Simulation summary

[rev-vdW-DF2] orthorhombic Sn4SiGe3 [Pmm2, #25]: D(E) averaged from about 0.4 eV below to about 0.4 eV above E_F = 0.146 states/eV per atom
[PBEsol] tetragonal Zr2InAl [I4/mmm, #139], (100) slab, thickness t = 6.5 Å: vacuum work function = 3.87 eV